Q: What does r2SCAN give for a Ga atom (bonded to 4 O; 3.18 Å from the defect) at interstitial H (charge -1; as H on metal; nearest metals Ga at 1.6 Å, Zn at 3.1 Å, Zn at 3.2 Å, Ga at 3.2 Å and Zn at 3.3 Å) in a-InGaZnO₄ at a low density of 5.24 g/cm³ (remark: such values missed their lab check; a learned potential made the glass; usually not the lowest form at this charge; the sign means little, as η is near 1)?
A: The quadrupole coupling C_Q of ⁷¹Ga is 19.8 MHz and the field-gradient asymmetry η is 0.97.